Within r²SCAN molecular dynamics, the recoil ejection of NH3 from the surface of rearranged amorphous Si3N4 with NH2 and NH, then modified by adding 3.4 HCl per nm² (center-of-mass impulse on NH3 along the outward normal, with its N atom 2.00 Å below the highest atom and 1 N-Si bond to the substrate, cell area 1.16 nm², T = 0 K) (remark: not checked against measurements; a learned potential made the glass) is found to have an estimated outward translational kinetic energy of emitted NH3 far from the surface, given a recoil of 4.437 eV of 0.22 eV and an estimated outward translational kinetic energy of emitted NH3 far from the surface, given a recoil of 5.326 eV of 1.26 eV.